aqueous oxidation of the Si-H bond of Si-H at a corner of a ten-atom cage cut from silicon and capped with H, as on a (111) face (a cluster model of silicon) by peracetic acid, one-step oxidation pathway at c_etchant = 1 M, model with 3 additional explicit H₂O
functional: ωB97M-V/SMD//B3LYP-D4
remark: this method missed its lab check
electronic energy of the entrance-channel complex relative to the separated-reactant asymptote: -32.9 kJ/mol
electronic energy of the product complex relative to the isolated reactants: -443.5 kJ/mol